Calculated properties

crystal & symmetry & system & method & result \\
\hline
corundum-type In$_2$O$_3$ & No. 167 & +0.75% (11-20) biaxial strain & DFT (LDA) & E$_{strained}$ − E$_{unstrained}$ 1.090 meV atom⁻¹; avg. in-plane stress (+ = tension) 1.800 GPa \\
K$_4$TeSe & No. 123 & - & vdW-DF-cx & bulk elastic modulus 17 GPa \\
MgRuGa & No. 47 & +0.8% (100) biaxial strain & optB88-vdW & mean atomic volume 18.5 Å3/atom \\
In$_2$PTe & No. 123 & - & DFT (PBEsol) & density of states within about 0.4 eV of the Fermi energy 0.289 states/eV per atom; ω$_{max}$(Γ) of the simulation cell 192.5 cm⁻¹ \\